crystal  symmetry  system  method  result
Mo<sub>2</sub>O<sub>12</sub>TeW  #8  (001) biaxial strain, ε = -0.5%  PBEsol  ΔE vs. the undeformed cell 1.003 meV atom⁻¹; mean in-plane stress σ<sub>∥</sub> (positive = tensile) -2.014 GPa
Hg4MgSeTe4  I-4  -0.75% uniaxial strain along [110]  MACE-MPA-0 (machine-learned potential)  ΔE vs. the undeformed cell 0.186 meV atom⁻¹; stress along the uniaxial loading direction (positive for tension) -0.224 GPa
zincblende BeSe  -  under +3% shear between [110] and [001]  PBEsol  ΔE vs. the undeformed cell 3.183 meV atom⁻¹; shearing stress (τ) 2.009 GPa
WMoS4  -  sheet, +2% uniaxial strain in its plane, at right angles to a shortest lattice vector  vdW-DF  ΔE vs. the undeformed cell 4.384 meV atom⁻¹; 2D uniaxial stress σ (positive in tension) 2.272 N/m
MoN<sub>3</sub>Zr<sub>2</sub>  #164  (0001) biaxial strain, ε = +1%  PET-OMAD-S (machine-learned potential)  ΔE vs. the undeformed cell 3.073 meV atom⁻¹; mean in-plane stress σ<sub>∥</sub> (positive = tensile) 4.334 GPa
Cd2SSe  P-4m2  +1.5% biaxial strain in the (001) plane  RPBE  ΔE vs. the undeformed cell 1.615 meV atom⁻¹; mean in-plane stress σ<sub>∥</sub> (positive = tensile) 0.643 GPa
Ge<sub>2</sub>N<sub>8</sub>Si<sub>3</sub>Sn  #5  (001) biaxial strain, ε = -0.8%  r²SCAN  ΔE vs. the undeformed cell 2.164 meV atom⁻¹; mean in-plane stress σ<sub>∥</sub> (positive = tensile) -3.846 GPa
delafossite AgInO<sub>2</sub>  #166  (0001) biaxial strain, ε = +0.5%  PBEsol  ΔE vs. the undeformed cell 0.370 meV atom⁻¹; mean in-plane stress σ<sub>∥</sub> (positive = tensile) 0.956 GPa
InN<sub>6</sub>Sc<sub>4</sub>Y  #8  under +1.2% shear between [010] and [001]  r²SCAN  ΔE vs. the undeformed cell 0.762 meV atom⁻¹; shearing stress (τ) 1.675 GPa
NiPt  #3  -0.8% strain applied along the [001] axis  MACE-MPA-0 (machine-learned potential)  ΔE vs. the undeformed cell 0.600 meV atom⁻¹; stress along the uniaxial loading direction (positive for tension) -1.770 GPa
Mg<sub>5</sub>O<sub>6</sub>Zn  #10  under +2.25% shear between [001] and [100]  PET-OMat-S (machine-learned potential)  ΔE vs. the undeformed cell 1.441 meV atom⁻¹; shearing stress (τ) 2.092 GPa
HfTi3O8  Cmmm  +1% biaxial strain in the (001) plane  SevenNet-l3i5 (machine-learned potential)  ΔE vs. the undeformed cell 2.219 meV atom⁻¹; mean in-plane stress σ<sub>∥</sub> (positive = tensile) 3.131 GPa